Computed values

At the transition-state theory on r2SCAN+rVV10 level, the reaction B-N + H2S → B-SH + H-N of one molecule with one B-N bond in sp²-hybridized amorphous BN (bond selected as typical, B–N distance 1.51 Å, first shell of 3 N for the attacked B and 3 B for the leaving N, B–N–B angles involving the bond 102°, 125°) (remark: not checked against measurements; the glass is a bond-switching model; the highest of 3 saddles; rough, as the saddle's unstable mode wasn't resolved; a higher saddle may lie on the way; no tunnelling or back reaction) shows a log₁₀ A (pre-exponential factor A in s⁻¹, with zero-point correction, 900 °C) of 12.1.

At the transition-state theory on r2SCAN+rVV10 level, the reaction In-O + NH3 → In-NH2 + H-O of one molecule with one In-O bond in InGaZnO$_4$ in non-crystalline form (a single representative In–O bond, 2.13 Å, whose attacked In has 5 O nearest neighbours and whose leaving O has 1 Ga, 2 Zn and 1 In at angles of 110°, 114° and 116° to it) (remark: not checked against measurements; a learned potential made the glass; other bonds change too; includes the molecule's move from another atom, where it may react more easily; rough, as the saddle's unstable mode wasn't resolved; no tunnelling or back reaction) shows a log₁₀ A (pre-exponential factor A in s⁻¹, with zero-point correction, 25 °C) of 14.2, a log₁₀ A (pre-exponential factor A in s⁻¹, with zero-point correction, 400 °C) of 13.5 and a log₁₀ A (pre-exponential factor A in s⁻¹, with zero-point correction, 900 °C) of 13.3.